Calculated properties

Calculations on a surface O atom (bonded to Si, and to Nb of the adsorbate; 0.1 Å below the adsorbate-free surface's top heavy atom) beside reacted Nb(NtBu)(NEt2)3 (turned into C16H41N4Nb (with H2 from the slab, on O)) on low-cristobalite SiO2 (101) facet terminated by single silanols at 4.9/nm² (adsorbate coverage of 0.61 per nm²) with r2SCAN ΔSCF on r2SCAN+rVV10 geometries (remark: its lab check passed, but had no case like this; other products may be lower) yield a binding energy Eb of the oxygen 1s level with respect to the vacuum level of the surface without adsorbates (calibrated to one measured line) of 536.43 eV, an EB(O 1s) − EB(substrate O 1s) of -1.54 eV, an initial-state O 1s chemical shift referenced to the substrate signal of -0.52 eV and a relaxation contribution to the O 1s chemical shift with respect to the substrate peak of -1.02 eV. Calculations on a surface O atom (bonded to 3 Hf, and to Hf of the adsorbate; 1.3 Å below the adsorbate-free surface's top heavy atom) beside the adsorbed product of the step O-Hf(NMe2)3* + H2O → O-Hf(NMe2)2(OH)* + HNMe2 (earlier: Hf(NMe2)4 binds at O-H and loses NMe2 as HNMe2) on hydroxylated monoclinic HfO2(-111), with 2.3 terminal OH and 2.3 bridging OH per nm² (coverage 0.76 per nm²) with r2SCAN ΔSCF on r2SCAN+rVV10 geometries (remark: its lab check passed, but had no case like this; the product may have lower forms) yield a binding energy Eb of the oxygen 1s level with respect to the vacuum level of the surface without adsorbates (calibrated to one measured line) of 535.25 eV, an EB(O 1s) − EB(substrate O 1s) of 0.04 eV, an initial-state O 1s chemical shift referenced to the substrate signal of -0.03 eV and a relaxation contribution to the O 1s chemical shift with respect to the substrate peak of 0.07 eV. Calculations on a surface O atom (bonded to Ga and Zn; accepting an H bond from N; 0.2 Å below the adsorbate-free surface's top heavy atom) beside intact adsorbed SiMe3(NHSiMe3) on bare a-InGaZnO4 (adsorbate coverage of 0.86 per nm²) with PBEsol ΔSCF on r2SCAN+rVV10 geometries (remark: its lab check passed, but had no case like this; one small patch, and a learned potential made the glass; a bond of the surface opens) yield a binding energy Eb of the oxygen 1s level with respect to the vacuum level of the surface without adsorbates (calibrated to one measured line) of 535.61 eV and an EB(O 1s) − EB(substrate O 1s) of -0.47 eV. With HSE06 ΔSCF on r2SCAN+rVV10 geometries, we obtain for a surface O atom (bonded to 4 La; 1.0 Å below the adsorbate-free surface's top heavy atom) beside the adsorbed product of the step SiMe3(NMe2) → SiMe3* + NMe2* on bare hexagonal La2O3(0001) (coverage 0.83 per nm²) (remark: its lab check passed, but had no case like this; the product may have lower forms; a little less sure, as it converged slowly) a binding energy Eb of the oxygen 1s level with respect to the vacuum level of the surface without adsorbates (calibrated to one measured line) of 532.91 eV. Calculations on a surface O atom (bonded to Al, and to Mo of the adsorbate; 0.7 Å above the adsorbate-free surface's top heavy atom) beside intact adsorbed MoF6 on bare α-Al2O3(0001) (coverage 0.73 per nm²) with HSE06 ΔSCF on r2SCAN+rVV10 geometries (remark: its lab check passed, but had no case like this; partly dissociated, with a bond stretched by over 18%; at best metastable, as a reacted form is lower; a bond of the surface opens; less sure, as electrons probably drifted into a level that the hole pulls down) yield a binding energy Eb of the oxygen 1s level with respect to the vacuum level of the surface without adsorbates (calibrated to one measured line) of 537.17 eV and an EB(O 1s) − EB(substrate O 1s) of 1.94 eV. With PBEsol ΔSCF on r2SCAN+rVV10 geometries, we obtain for a surface O atom (bonded to Ir, and to S of the adsorbate; 0.8 Å above the adsorbate-free surface's top heavy atom) beside intact adsorbed SO2 on p(2×2)-O/Ir(111) (0.25 ML, fcc hollow) (adsorbate coverage of 0.98 per nm²) (remark: a bond of the surface opens) an O 1s core-level binding energy relative to EF (calibrated against one experimental peak) of 530.61 eV. With r2SCAN ΔSCF on r2SCAN+rVV10 geometries, we obtain for an O atom (bonded to Mo, and to Si and Ti of the surface) of intact adsorbed MoO2Cl2 on bare C54-phase TiSi2(001) (adsorbate coverage of 0.64 per nm²) (remark: its lab check passed, but had no case like this; the thin slab distorts; the surface is metastable, as it has a lower form; partly dissociated, with a bond stretched by over 18%; at best metastable, as a reacted form is lower) an O 1s core-level binding energy relative to EF (calibrated against one experimental peak) of 530.03 eV.